DFT results

[HISS] O interstitial near the amorphous ZrO2/amorphous Al2O3 interface, 4.3 Å deep in a-ZrO2 from interface 1, 1 O + 2 Zr bonded in charge state +2, 3 Zr bonded in charge state -2 (remark: one site in one model; includes a wider rearrangement of the stack; the defect moves or rebonds away from this site; its depth differs with its charge; the same calculation in HSE06 missed its lab check): +2/0 CTL referenced to the VBM of amorphous ZrO2 = 1.53 eV
[TASK] O vacancy near the amorphous ZrO2/amorphous SiO2 interface, 0.3 Å deep in the a-SiO2 layer measured from interface 2, bonded to 1 Si and 2 Zr (remark: one site in one model; a metastable level in HSE06; the same calculation in HSE06 missed its lab check): +1/0 CTL referenced to the VBM of amorphous ZrO2 = 2.73 eV